Q: What does DFT-HSE06 give for H interstitial near the o-Hf0.5Zr0.5O2(100)/a-Al2O3 interface (orthorhombic Hf0.5Zr0.5O2, 6.4 Å from interface 1, O CN = 1 at q = +1, Hf CN = 1 and Zr CN = 2 at q = -1) (remark: one site in one model; this method missed its lab check; includes rebonding)?
A: The configuration coordinate displacement ΔQ for the +1/-1 transition is 6.4 amu^½ Å.